Computed values

- rhombohedral Sr$_3$BiVO$_8$ (strontium bismuth vanadium oxide) (#160): r²SCAN computed band gap 2.23 eV
- (221) A15 Nb$_3$Ir surface: r²SCAN E$_{vac}$ − E$_F$ 3.83 eV
- rhombohedral SrZrN$_2$ (strontium zirconium nitride) (#166): r²SCAN r2SCAN-calculated ε$_{inf}$ 9.07
- PdGeTe3 (R-3m), no spin: r²SCAN+rVV10 enthalpy of formation -0.23 eV per atom
- orthorhombic Ti$_2$VO$_5$ (titanium vanadium oxide) (#63): HSE06 (remark: the magnetic order is undecided) largest local moment 1.80 μB, saturation magnetization 0.00 T
- cubic barium cyanamide (#205): HSE06 computed minimum direct band gap 5.39 eV, computed SOC-corrected band gap 5.09 eV
- (112) monoclinic Ce$_7$Y$_2$Pt$_2$Pa$_2$O$_{24}$ surface (#8): r²SCAN E$_{ads}$ (NH$_3$, metal/metalloid ion site) -2.37 eV
- (010) orthorhombic Nb$_2$Fe$_2$GeSi surface (#26): r²SCAN surface energy σ 2.31 J m-2